compound	symmetry	case	theory	remark	result
Al$_{18.18}$O$_{63.64}$Zr$_{18.18}$ glass	-	Co$_\text{i}$ center, mean over sites	HSE06	this method failed its lab check; a learned potential made the glass; the carrier often lies away from the defect	(+4/+3) charge transition level above the VBM 0.67 eV; (+4/+3) charge transition level below the CBM 4.60 eV; (+4/+2) charge transition level above the VBM 0.88 eV; (+4/+2) charge transition level below the CBM 4.39 eV
double perovskite YSr$_2$SbO$_6$	-	Mn$_\text{Sb}$ center	r²SCAN with HSE06 band edges	-	(+2/+1) charge transition level above the VBM 0.03 eV; (+2/+1) charge transition level below the CBM 5.74 eV; (+1/0) charge transition level above the VBM 0.94 eV; (+1/0) charge transition level below the CBM 4.83 eV
SnHgAg$_2$Te$_3$S	Cm, monoclinic	Sb$_\text{Sn}$ center	HSE06	-	(+1/0) charge transition level above the VBM 0.41 eV; (+1/0) charge transition level below the CBM 0.14 eV
strontium metaniobate	P2$_1$/c, monoclinic	O$_\text{i}$ center	r²SCAN with HSE06 band edges	-	(+1/0) charge transition level above the VBM 1.27 eV; (+1/0) charge transition level below the CBM 3.26 eV
γ-manganese tetraphosphide	-	As$_\text{P}$ center, site 4a at 0.2 0.25 0.44	r²SCAN with HSE06 band edges	-	(-1/-2) charge transition level above the VBM 1.44 eV; (-1/-2) charge transition level below the CBM 0.28 eV
monoclinic rubidium tantalate	C2/m, monoclinic	Hf$_\text{Ta}$ center, site 4h at 0 0.19 0.5	r²SCAN with HSE06 band edges	-	(0/-1) charge transition level above the VBM 1.17 eV; (0/-1) charge transition level below the CBM 3.96 eV
Cd2Sn2SbP3	C2	Nb on Sn's site	DD-RSH-CAM	-	(+1/0) charge transition level above the VBM 0.33 eV; (+1/0) charge transition level below the CBM 0.46 eV
chalcopyrite copper indium ditelluride	-	Sn$_\text{In}$ center	DD-RSH-CAM	-	(+1/0) charge transition level above the VBM 0.87 eV; (+1/0) charge transition level below the CBM 0.48 eV; (0/-1) charge transition level above the VBM 1.19 eV; (0/-1) charge transition level below the CBM 0.15 eV
Y$_2$SrSi$_3$O$_{10}$	P$\bar{1}$, triclinic	Va$_\text{Si}$ center, site 2i at 0.17 0.23 0.04	HSE06	-	(+3/+2) charge transition level above the VBM 0.17 eV
Zn2GaPN4	I-4	Mn on Zn's site, site 2a at 0 0 0	r²SCAN with HSE06 band edges	-	(+3/+2) charge transition level above the VBM 0.07 eV; (+2/+1) charge transition level above the VBM 0.45 eV; (+2/+1) charge transition level below the CBM 3.43 eV; (+1/0) charge transition level above the VBM 1.02 eV; (+1/0) charge transition level below the CBM 2.86 eV
scheelite-type yttrium vanadate	I4$_1$/a, tetragonal	vanadium interstitial	r²SCAN with HSE06 band edges	-	(+5/+4) charge transition level above the VBM 0.86 eV
Ca$_4$Si$_2$O$_7$F$_2$	P2$_1$/c, monoclinic	O$_\text{F}$ center, site 4e at 0.43 0.51 0.6	r²SCAN with HSE06 band edges	-	(+1/0) charge transition level above the VBM 1.02 eV; (+1/0) charge transition level below the CBM 5.44 eV; (0/-1) charge transition level above the VBM 1.71 eV; (0/-1) charge transition level below the CBM 4.74 eV
ordered Hg$_{0.5}$Zn$_{0.5}$S	P$\bar{4}$m2, tetragonal	Hg$_\text{i}$ center	r²SCAN with HSE06 band edges	further charges may be stable	(+2/+1) charge transition level above the VBM 1.51 eV; (+2/+1) charge transition level below the CBM 0.03 eV; (+1/0) charge transition level above the VBM 1.53 eV; (+1/0) charge transition level below the CBM 0.01 eV
GeTa$_2$O$_6$	Cc, monoclinic	W$_\text{Ta}$ center, site 4a at 0.33 0.25 0.03	r²SCAN with HSE06 band edges	-	(+1/0) charge transition level above the VBM 2.25 eV; (+1/0) charge transition level below the CBM 1.05 eV; (0/-1) charge transition level above the VBM 2.67 eV; (0/-1) charge transition level below the CBM 0.63 eV
Mg$_8$B$_5$N$_{10}$I	Imma, orthorhombic	Va$_\text{Mg}$ center, site 8i at 0.2 0.25 0.03	DD-RSH-CAM	-	(+1/0) charge transition level above the VBM 1.96 eV; (+1/0) charge transition level below the CBM 3.41 eV; (0/-1) charge transition level above the VBM 2.18 eV; (0/-1) charge transition level below the CBM 3.19 eV
BiAgP$_2$Se$_6$	R$\bar{3}$, rhombohedral	F$_\text{Se}$ center, site 18f at 0.0 0.37 0.63	HSE06	-	(+1/-1) charge transition level above the VBM 0.99 eV; (+1/-1) charge transition level below the CBM 1.05 eV
O$_{66.67}$Ti$_{33.33}$ glass	-	Pt$_\text{i}$ center, mean over sites	r²SCAN	the same calculation in HSE06 failed its lab check; a learned potential made the glass	(+4/+3) charge transition level above the VBM 0.88 eV; (+3/+2) charge transition level above the VBM 0.86 eV; (+2/+1) charge transition level above the VBM 2.59 eV; (+1/0) charge transition level above the VBM 1.79 eV; (0/-1) charge transition level above the VBM 2.92 eV; (+4/+2) charge transition level above the VBM 0.87 eV
ZnO	-	B-for-Zn substitution	HSE06	further charges may be stable	(+1/0) charge transition level above the VBM 2.49 eV
alpha-NaFeO2-type HfSrN$_2$	R$\bar{3}$m, rhombohedral	Mn$_\text{Hf}$ center	HSE06	-	(0/-1) charge transition level above the VBM 0.72 eV; (0/-1) charge transition level below the CBM 0.47 eV
AlGeO$_3$	P$\bar{3}$1m, trigonal	Cl$_\text{O}$ center	r²SCAN with HSE06 band edges	further charges may be stable	(+1/-1) charge transition level above the VBM 3.57 eV; (+1/-1) charge transition level below the CBM 1.46 eV
zinc blende gallium(III) antimonide	F$\bar{4}$3m, cubic	Sb$_\text{Ga}$ center	HSE06	-	(+2/+1) charge transition level above the VBM 0.37 eV; (+2/+1) charge transition level below the CBM 0.50 eV; (+1/0) charge transition level above the VBM 0.84 eV; (+1/0) charge transition level below the CBM 0.03 eV
BiCa$_2$F	P2$_1$/c, monoclinic	O$_\text{F}$ center	DD-RSH-CAM	further charges may be stable	(0/-1) charge transition level above the VBM 0.07 eV; (0/-1) charge transition level below the CBM 1.68 eV
La3ONS2	C2/m	C on O's site	r²SCAN with HSE06 band edges	-	(+1/-2) charge transition level above the VBM 2.31 eV; (+1/-2) charge transition level below the CBM 0.62 eV
Hf$_{16.67}$O$_{66.67}$Si$_{16.67}$ glass	-	Ag$_\text{i}$ center, mean over sites	HSE06	this method failed its lab check; a learned potential made the glass; the carrier often lies away from the defect	(+2/+1) charge transition level above the VBM 0.59 eV; (+2/+1) charge transition level below the CBM 5.35 eV